Computed values

Q: What does DFT-LDA give for Ni6TiGe4 in P-6m2?
A: The density of electronic states g(E) within roughly 0.4 eV on either side of the Fermi level is 0.599 states/eV per atom.

Task: estimate the DFT (PBEsol) result for a neutral Te vacancy in Hg4S2SeTe in I-42m (32-atom cell, from the pure elements).
Answer: defect formation enthalpy ΔH<sub>f</sub> 1.50 eV

Q: What does DFT (r2SCAN) give for a substitutional Zn impurity at the Ni site in NiZr<sub>3</sub> in Cmcm, no. 63 (1 in 6)?
A: The length of lattice vector a is 3.263 Å, the b lattice parameter is 10.79 Å, the unit-cell parameter c is 9.167 Å, the average bond length at the dopant site (6 nearest neighbors) is 2.751 Å and the relative change in volume per atom is 1.274 %.

Task: estimate the vdW-DF2 result for IrCuS<sub>2</sub> in P2<sub>1</sub>/m, no. 11 (remark: doubtful: it includes the strain energy of another functional's geometry).
Answer: formation energy from the elements -0.31 eV per atom